DFT results

Q: What does r2SCAN+U+rVV10 give for TlBaCu₂Cl₆ (C2/c)?
A: The electric field gradient Vzz at Cu is 3.36 ×10²¹ V/m², the Cu-site field-gradient asymmetry parameter is 0.91, the magnitude of CQ(Cu) is 17.9 MHz and the highest ν_NQR(Cu) is 10.1 MHz.

Q: What does r²SCAN give for Ca2MnRh2 (C2/c)?
A: The electric field gradient Vzz at Ca is 2.85 ×10²¹ V/m², the Ca-site field-gradient asymmetry parameter is 0.72, the magnitude of CQ(Ca) is 2.81 MHz, the highest ν_NQR(Ca) is 0.569 MHz, the electric field gradient Vzz at Mn is -4.86 ×10²¹ V/m² and the Mn-site field-gradient asymmetry parameter is 0.54.

Q: What does r²SCAN give for Nb₂RhPt₉ (P4/mmm)?
A: The electric field gradient Vzz at Nb is -0.54 ×10²¹ V/m², the Nb-site field-gradient asymmetry parameter is 0.02, the magnitude of CQ(Nb) is 4.21 MHz, the highest ν_NQR(Nb) is 0.702 MHz, the electric field gradient Vzz at Rh is -1.36 ×10²¹ V/m² and the Rh-site field-gradient asymmetry parameter is 0.64.

Q: What does r²SCAN give for Li₄Y₃SbSe₈ (R-3m)?
A: The electric field gradient Vzz at Y is 0.53 ×10²¹ V/m², the Y-site field-gradient asymmetry parameter is 0.73, the electric field gradient Vzz at Sb is -1.90 ×10²¹ V/m², the Sb-site field-gradient asymmetry parameter is 0.00, the magnitude of CQ(Sb) is 24.9 MHz and the highest ν_NQR(Sb) is 7.48 MHz.

Q: What does r²SCAN give for Sc5TiZn6 (Cmmm)?
A: The electric field gradient Vzz at Ti is -0.61 ×10²¹ V/m², the Ti-site field-gradient asymmetry parameter is 0.19, the magnitude of CQ(Ti) is 3.63 MHz and the highest ν_NQR(Ti) is 0.775 MHz.

Task: estimate the r²SCAN result for Ba₂AgO₂Cl₂ (I4/mmm).
Answer: electric field gradient Vzz at Ag 2.47 ×10²¹ V/m², Ag-site field-gradient asymmetry parameter 0.00, electric field gradient Vzz at Ba -2.50 ×10²¹ V/m², Ba-site field-gradient asymmetry parameter 0.00, magnitude of CQ(Ba) 14.2 MHz and highest ν_NQR(Ba) 7.12 MHz

Task: estimate the r²SCAN result for Li₂CaPaS₄ (I-4m2).
Answer: electric field gradient Vzz at Ca 0.66 ×10²¹ V/m², Ca-site field-gradient asymmetry parameter 0.00, magnitude of CQ(Ca) 0.650 MHz and highest ν_NQR(Ca) 0.139 MHz

Task: estimate the r²SCAN result for AuInGa₂ (P2₁/m).
Answer: electric field gradient Vzz at In -11.1 ×10²¹ V/m², In-site field-gradient asymmetry parameter 0.16, magnitude of CQ(In) 207 MHz, highest ν_NQR(In) 34.4 MHz, electric field gradient Vzz at Ga 6.02 ×10²¹ V/m² and Ga-site field-gradient asymmetry parameter 0.39